DFT results

[r²SCAN] FrCuO2 (100) surface (space group #63), film thickness 8.2 Å: surface energy = 0.23 J m-2
[PET-MAD-S 1.6 (machine-learned potential)] MgTiZn2 (110) surface (space group #225), film thickness 6.7 Å: surface energy = 1.26 J m-2
[GAM] Ba2Zn2PAsO (space group Cm), (010) surface, 6.1 Å film (remark: doubtful: it includes the strain energy of another functional's geometry): surface energy = 0.61 J m-2
[r²SCAN+SOC] VPtGa (space group I4mm), (110) surface, 9.8 Å film: surface energy = 1.85 J m-2